DFT (PBEsol) run on titanium-doped Hf0.5Zr0.5O2 in the polar Pca2_1 phase, Ti on 6.25% of cation sites, coherent with the (111) plane of the polar phase at 0% biaxial strain, in its own most stable orientation, one SQS supercell (Hf15Zr15Ti2O64) (remark: not checked against measurements) finished: minimum pseudocubic lattice parameter = 5.013 Å, pseudocubic lattice parameter b_pc, with a_pc ≤ b_pc ≤ c_pc = 5.039 Å, largest pseudocubic lattice parameter = 5.235 Å
DD-PBE0 on HSE06 geometries run on alpha-quartz SiO2, arsenic–fluorine complex (As_{Si}–F_{O}), charge -1, spin 1/2, about C1 symmetry, nucleus: As with 3 O at 1.83 to 2.04 Å, part of the defect and with the most spin (remark: this charge is never the stable one; the isotropic part lacks core polarization) finished: ⁷⁵As isotropic hyperfine coupling constant a_iso = 290 MHz, b(⁷⁵As) (anisotropic hf term, A∥ = a + 2b) = 300 MHz
DFT (r2SCAN) run on GaN, interstitial rhodium, net magnetization 1 μB (q = 0), 0 μB (q = -1), metastable geometry for q = 0 (remark: such barriers missed their lab check, and real ones can be far lower) finished: classical barrier to electron trapping by the defect in charge state 0, from configuration-coordinate curves = 0.01 eV, Marcus barrier for conduction-band electron capture by the 0 charge state = 0.01 eV, non-radiative hole-capture barrier by Marcus theory, starting from charge state -1 = 1.01 eV
r2SCAN+rVV10 run on hydroxylated MgO(111), with 13.1 bridging OH per nm², band of the rock of CH3 bonded to Si (the 2nd highest in wavenumber of 3 such; 2 modes per cell) at the reacting site after the step O-H* + SiMe3(NMe2) → O-SiMe3* + HNMe2, 0.9 nm² cell (remark: the product may have lower forms) finished: relative weight of the specified vibration in the band = 74 %
optB88-vdW//rev-vdW-DF2 run on adsorbed HF on W(110) (remark: the same calculation in rev-vdW-DF2 missed its lab check on binding energies) finished: Gibbs adsorption energy within the harmonic approximation at 200 °C and 10 Pa = 0.63 eV, Gibbs adsorption energy within the harmonic approximation at 300 °C and 10 Pa = 0.83 eV, Gibbs adsorption energy within the harmonic approximation at 400 °C and 10 Pa = 1.02 eV
LAK on r2SCAN geometries run on amorphous InGaZnO_x (In/Ga/Zn molar ratio 2/1/2), In atom (bonded to 6 O at 2.11 to 2.30 Å), defect-free, melt-quenched sample 3 (remark: such values missed their lab check, which had only other elements; a learned potential made the glass) finished: QCC C_Q for In-115 = 191 MHz
r2SCAN+rVV10 run on tetragonal (P42/nmc) HfO2 with Si on 3.12% of the cation sites and Sn on 3.12% of the cation sites, stress-free, one quasi-random Hf30SiSnO64 cell (remark: this method missed its lab check; the tetragonal cell is distorted, and is tetragonal only on average) finished: mean static relative permittivity at constant strain = 30.0, smallest principal component of the clamped static dielectric tensor = 18.3, intermediate principal component of the static permittivity tensor (clamped) = 32.7, maximum principal static dielectric constant, strain-clamped = 39.0
rev-vdW-DF2 run on surface reaction SiCl2F* → SiCl2* + F* on the Si-terminated MnP-type RhSi(011) surface (axes b < a < c) finished: d(F–Si) at the transition state for the bond being cleaved = 2.04 Å, ν‡ (magnitude of the imaginary frequency, fixed slab) = 166 1/cm, Bader charge on the adsorbate in the transition state (net) = -0.30 e, ΔZPE‡ (forward) = -0.03 eV
optB86b-vdW on r2SCAN geometries run on RuAl [Pm-3m], Sn on Al's site (remark: not checked against measurements) finished: solution energy of Sn relative to bulk Sn and bulk Al = 1.27 eV
hybrid DFT (HSE06) run on Cu2O [Pn-3m], oxygen vacancy defect, minimum-energy configuration at every charge state (remark: not checked against measurements) finished: ΔE^f (q = 0, hydrostatic, ΔV/V_0 = -1.5%) = -201 meV, ΔE^f (q = 0, hydrostatic, ΔV/V_0 = +1.5%) = 186 meV, strain-induced shift in formation energy under -2% in-plane biaxial strain on (001), charge state q = 0 = -76 meV, strain-induced shift in formation energy under +2% in-plane biaxial strain on (001), charge state q = 0 = 72 meV, ΔE_f (q = 0) at -1% strain under uniaxial stress along [110] = -11 meV, ΔE_f (q = 0) at +1% strain under uniaxial stress along [110] = 13 meV
r2SCAN with semicore states run on amorphous In-Zn oxide (In:Zn = 1:1), Zn atom (bonded to 4 O at 1.93 to 2.01 Å), defect-free, quenched sample 3 (remark: such values missed their lab check; a learned potential made the glass) finished: nuclear quadrupole coupling constant C_Q of ⁶⁷Zn = -17.8 MHz
HSE06-D3(BJ)//r2SCAN+rVV10 run on a-Al2O3 (7.2 OH/nm²), reaction O-H* + Mo(NMe2)4 → O-Mo(NMe2)3* + HNMe2 (Mo(NMe2)4 = tetrakis(dimethylamido)molybdenum) at a full inhibitor layer of bis(dimethylamino)dimethylsilane (bound by SiMe2(NMe2)2 + H* → SiC4H12N* + C2H7N; 1.8 per nm²), less one molecule per cell,, cell footprint 1.11 nm² (remark: not checked against measurements; one patch of a glass that a learned potential made; the slab has a lower form) finished: reaction energy to the adsorbed products, relative to the separated reactants = -1.48 eV